Simulation summary

With r2SCAN+rVV10, we obtain for C<sub>2</sub>H<sub>9</sub>N<sub>4</sub>O<sub>5</sub>P (P-1) a 45 component of the elastic stiffness tensor in Voigt notation of 2.3 GPa, a 46 component of the elastic stiffness tensor in Voigt notation of 2.3 GPa and a 56 component of the elastic stiffness tensor in Voigt notation of -0.2 GPa.
With r²SCAN, we obtain for PrNiP (P6<sub>3</sub>/mmc) a 11 component of the elastic stiffness tensor in Voigt notation of 205 GPa, a 12 component of the elastic stiffness tensor in Voigt notation of 87.1 GPa, a 13 component of the elastic stiffness tensor in Voigt notation of 87.3 GPa, a 33 component of the elastic stiffness tensor in Voigt notation of 151 GPa and a 44 component of the elastic stiffness tensor in Voigt notation of 62.5 GPa.
Calculations on scandium digermanide (Cmcm) with r²SCAN yield a 11 component of the elastic stiffness tensor in Voigt notation of 162 GPa, a 12 component of the elastic stiffness tensor in Voigt notation of 57.8 GPa, a 13 component of the elastic stiffness tensor in Voigt notation of 61.9 GPa, a 22 component of the elastic stiffness tensor in Voigt notation of 109 GPa, a 23 component of the elastic stiffness tensor in Voigt notation of 47.1 GPa and a 33 component of the elastic stiffness tensor in Voigt notation of 193 GPa.
Calculations on C<sub>8</sub>H<sub>16</sub>N<sub>6</sub>S<sub>2</sub> (C2/c) with r2SCAN+rVV10 yield a 46 component of the elastic stiffness tensor in Voigt notation of 2.3 GPa.
Calculations on Ti4TaGe3 (I4/mcm) with r²SCAN yield a 11 component of the elastic stiffness tensor in Voigt notation of 308 GPa, a 12 component of the elastic stiffness tensor in Voigt notation of 101 GPa, a 13 component of the elastic stiffness tensor in Voigt notation of 77.8 GPa, a 33 component of the elastic stiffness tensor in Voigt notation of 245 GPa, a 44 component of the elastic stiffness tensor in Voigt notation of 44.7 GPa and a 66 component of the elastic stiffness tensor in Voigt notation of 116 GPa.
Calculations on NaNO (P2<sub>1</sub>/c) with r²SCAN yield a 46 component of the elastic stiffness tensor in Voigt notation of -0.2 GPa.
Calculations on Ba<sub>2</sub>O (P4/nmm) with r2SCAN+rVV10 yield a 11 component of the elastic stiffness tensor in Voigt notation of 34.3 GPa, a 12 component of the elastic stiffness tensor in Voigt notation of 30.9 GPa, a 13 component of the elastic stiffness tensor in Voigt notation of 10.9 GPa, a 33 component of the elastic stiffness tensor in Voigt notation of 20.0 GPa, a 44 component of the elastic stiffness tensor in Voigt notation of 8.7 GPa and a 66 component of the elastic stiffness tensor in Voigt notation of 15.1 GPa.
With r²SCAN, we obtain for LaIn<sub>2</sub>Ge<sub>2</sub> (P-3m1) a 11 component of the elastic stiffness tensor in Voigt notation of 82.1 GPa, a 12 component of the elastic stiffness tensor in Voigt notation of 57.1 GPa, a 13 component of the elastic stiffness tensor in Voigt notation of 39.8 GPa, a 33 component of the elastic stiffness tensor in Voigt notation of 97.2 GPa, a 44 component of the elastic stiffness tensor in Voigt notation of 40.7 GPa and a 14 component of the elastic stiffness tensor in Voigt notation of 7.4 GPa.
With r²SCAN, we obtain for Ni<sub>2</sub>AuSe<sub>4</sub> (P-1) a 11 component of the elastic stiffness tensor in Voigt notation of 86.1 GPa, a 12 component of the elastic stiffness tensor in Voigt notation of 42.8 GPa, a 13 component of the elastic stiffness tensor in Voigt notation of 33.2 GPa, a 22 component of the elastic stiffness tensor in Voigt notation of 85.6 GPa, a 23 component of the elastic stiffness tensor in Voigt notation of 32.4 GPa and a 33 component of the elastic stiffness tensor in Voigt notation of 70.7 GPa.
Calculations on MnInHfS3 (Cmcm) with r²SCAN yield a 11 component of the elastic stiffness tensor in Voigt notation of 98.7 GPa, a 12 component of the elastic stiffness tensor in Voigt notation of 15.6 GPa, a 13 component of the elastic stiffness tensor in Voigt notation of 19.7 GPa, a 22 component of the elastic stiffness tensor in Voigt notation of 48.7 GPa, a 23 component of the elastic stiffness tensor in Voigt notation of 22.8 GPa and a 33 component of the elastic stiffness tensor in Voigt notation of 178 GPa.
Calculations on Sc<sub>6</sub>PdAs<sub>2</sub>S<sub>3</sub> (C2/m) with r²SCAN yield a 46 component of the elastic stiffness tensor in Voigt notation of -10.6 GPa.
With r²SCAN, we obtain for CaAg<sub>6</sub>F<sub>12</sub> (P1) a 45 component of the elastic stiffness tensor in Voigt notation of -0.3 GPa, a 46 component of the elastic stiffness tensor in Voigt notation of 2.1 GPa and a 56 component of the elastic stiffness tensor in Voigt notation of -0.2 GPa.
Calculations on Ca<sub>7</sub>TaSi<sub>2</sub>N<sub>9</sub> (P2<sub>1</sub>/m) with r²SCAN yield a 11 component of the elastic stiffness tensor in Voigt notation of 193 GPa, a 12 component of the elastic stiffness tensor in Voigt notation of 55.0 GPa, a 13 component of the elastic stiffness tensor in Voigt notation of 84.2 GPa, a 22 component of the elastic stiffness tensor in Voigt notation of 218 GPa, a 23 component of the elastic stiffness tensor in Voigt notation of 48.3 GPa and a 33 component of the elastic stiffness tensor in Voigt notation of 208 GPa.
Calculations on CdIn<sub>4</sub>I<sub>6</sub> (P4/mnc) with r2SCAN+rVV10 yield a 11 component of the elastic stiffness tensor in Voigt notation of 26.7 GPa, a 12 component of the elastic stiffness tensor in Voigt notation of 12.6 GPa, a 13 component of the elastic stiffness tensor in Voigt notation of 14.9 GPa, a 33 component of the elastic stiffness tensor in Voigt notation of 30.1 GPa, a 44 component of the elastic stiffness tensor in Voigt notation of 13.8 GPa and a 66 component of the elastic stiffness tensor in Voigt notation of 13.7 GPa.
With r²SCAN, we obtain for MgRh2Ga5 (Immm) a 11 component of the elastic stiffness tensor in Voigt notation of 77.3 GPa, a 12 component of the elastic stiffness tensor in Voigt notation of 74.7 GPa, a 13 component of the elastic stiffness tensor in Voigt notation of 87.4 GPa, a 22 component of the elastic stiffness tensor in Voigt notation of 211 GPa, a 23 component of the elastic stiffness tensor in Voigt notation of 94.2 GPa and a 33 component of the elastic stiffness tensor in Voigt notation of 190 GPa.
With r2SCAN+U, we obtain for AgBiCo<sub>2</sub>F<sub>8</sub> (Cmmm) a 11 component of the elastic stiffness tensor in Voigt notation of 149 GPa, a 12 component of the elastic stiffness tensor in Voigt notation of 27.6 GPa, a 13 component of the elastic stiffness tensor in Voigt notation of 44.4 GPa, a 22 component of the elastic stiffness tensor in Voigt notation of 180 GPa, a 23 component of the elastic stiffness tensor in Voigt notation of 76.1 GPa and a 33 component of the elastic stiffness tensor in Voigt notation of 109 GPa.
With r2SCAN+U, we obtain for LiSrCoF<sub>6</sub> (P2<sub>1</sub>/c) a 11 component of the elastic stiffness tensor in Voigt notation of 97.0 GPa, a 12 component of the elastic stiffness tensor in Voigt notation of 41.7 GPa, a 13 component of the elastic stiffness tensor in Voigt notation of 41.7 GPa, a 22 component of the elastic stiffness tensor in Voigt notation of 85.7 GPa, a 23 component of the elastic stiffness tensor in Voigt notation of 43.6 GPa and a 33 component of the elastic stiffness tensor in Voigt notation of 75.7 GPa.
Calculations on K<sub>3</sub>LaSb<sub>2</sub>O<sub>6</sub> (P-3m1) with r²SCAN yield a 11 component of the elastic stiffness tensor in Voigt notation of 90.7 GPa, a 12 component of the elastic stiffness tensor in Voigt notation of 35.6 GPa, a 13 component of the elastic stiffness tensor in Voigt notation of 14.8 GPa, a 33 component of the elastic stiffness tensor in Voigt notation of 58.8 GPa, a 44 component of the elastic stiffness tensor in Voigt notation of 14.5 GPa and a 14 component of the elastic stiffness tensor in Voigt notation of -2.9 GPa.
Calculations on PdCu<sub>2</sub>Au<sub>6</sub> (C2/m) with r²SCAN yield a 44 component of the elastic stiffness tensor in Voigt notation of 53.5 GPa, a 55 component of the elastic stiffness tensor in Voigt notation of 30.2 GPa, a 66 component of the elastic stiffness tensor in Voigt notation of 34.4 GPa, a 15 component of the elastic stiffness tensor in Voigt notation of 9.1 GPa, a 25 component of the elastic stiffness tensor in Voigt notation of 2.4 GPa and a 35 component of the elastic stiffness tensor in Voigt notation of -14.7 GPa.
With r²SCAN, we obtain for Ti<sub>3</sub>B<sub>3</sub>N (Cmcm) a 44 component of the elastic stiffness tensor in Voigt notation of 187 GPa, a 55 component of the elastic stiffness tensor in Voigt notation of 234 GPa and a 66 component of the elastic stiffness tensor in Voigt notation of 178 GPa.
Calculations on La<sub>5</sub>YN<sub>6</sub> (C2/m) with r²SCAN yield a 44 component of the elastic stiffness tensor in Voigt notation of 74.2 GPa, a 55 component of the elastic stiffness tensor in Voigt notation of 74.9 GPa, a 66 component of the elastic stiffness tensor in Voigt notation of 73.5 GPa, a 15 component of the elastic stiffness tensor in Voigt notation of 2.6 GPa, a 25 component of the elastic stiffness tensor in Voigt notation of -3.7 GPa and a 35 component of the elastic stiffness tensor in Voigt notation of -0.3 GPa.
Calculations on Sc3PtAu2 (P4/mmm) with r²SCAN yield a 11 component of the elastic stiffness tensor in Voigt notation of 165 GPa, a 12 component of the elastic stiffness tensor in Voigt notation of 112 GPa, a 13 component of the elastic stiffness tensor in Voigt notation of 105 GPa, a 33 component of the elastic stiffness tensor in Voigt notation of 166 GPa, a 44 component of the elastic stiffness tensor in Voigt notation of 52.9 GPa and a 66 component of the elastic stiffness tensor in Voigt notation of 51.0 GPa.
Calculations on ZrTiFe<sub>2</sub>Ir<sub>2</sub>Al<sub>2</sub> (P-4m2) with r²SCAN yield a 11 component of the elastic stiffness tensor in Voigt notation of 391 GPa, a 12 component of the elastic stiffness tensor in Voigt notation of 123 GPa, a 13 component of the elastic stiffness tensor in Voigt notation of 136 GPa, a 33 component of the elastic stiffness tensor in Voigt notation of 380 GPa, a 44 component of the elastic stiffness tensor in Voigt notation of 134 GPa and a 66 component of the elastic stiffness tensor in Voigt notation of 126 GPa.
With r²SCAN, we obtain for MgCu<sub>8</sub>In<sub>3</sub> (P3m1) a 11 component of the elastic stiffness tensor in Voigt notation of 176 GPa, a 12 component of the elastic stiffness tensor in Voigt notation of 81.8 GPa, a 13 component of the elastic stiffness tensor in Voigt notation of 84.5 GPa, a 33 component of the elastic stiffness tensor in Voigt notation of 194 GPa, a 44 component of the elastic stiffness tensor in Voigt notation of 42.7 GPa and a 14 component of the elastic stiffness tensor in Voigt notation of -0.3 GPa.